Compound  Case  Method  Remark  dTS(Al-C), breaking bond [Å]  Magnitude of the imaginary frequency at the transition state in the rigid-slab approximation [cm-1]  net QTAIM charge on the adsorbate in the transition state [e]  ZPE correction to the forward barrier [eV]
the reaction Al(CH3)3* → Al(CH3)2* + CH3* on Al-terminated RuAl(100) precovered with 14.9 F per nm²  1.07 nm² cell  rev-vdW-DF2  the surface itself rearranges  3.26  43  0.25  0.09
reaction Al(C2H5)3* → Al(C2H5)2* + C2H5* on Al/Sc-terminated Al3Sc(111) precovered with 2.5 (MeCp) per nm²  2.03 nm² surface supercell  rev-vdW-DF2  the layer rearranges into a higher form than its reference, and a lower one may exist; may include a further rebuilding of the surface  2.50  71  -0.80  0.01